According to r2SCAN+rVV10, Cs2Be2AsP (space group Cm) has an average Bader volume per Cs atom of 36.9 Å^3, an average Bader volume per Be atom of 2.9 Å^3, an average Bader volume per As atom of 43.7 Å^3 and an average Bader volume per P atom of 42.0 Å^3.

According to r2SCAN+U, BaTi₈O₁₆ (space group C2/c, #15) has an average Bader volume per Ba atom of 26.6 Å^3, an average Bader volume per Ti atom of 7.1 Å^3 and an average Bader volume per O atom of 13.6 Å^3.

According to r2SCAN+rVV10, BaSn₄Te₅ (space group Immm, #71) has an average Bader volume per Ba atom of 27.8 Å^3, an average Bader volume per Sn atom of 26.9 Å^3 and an average Bader volume per Te atom of 41.4 Å^3.

According to r²SCAN, CaY7 (space group Fm-3m) has an average Bader volume per Ca atom of 18.1 Å^3 and an average Bader volume per Y atom of 36.2 Å^3.